monoclinic NaCoCrF6 (Pc) was studied in DFT (PBE), where its net spin moment equals 0.00 Bohr magnetons per atom.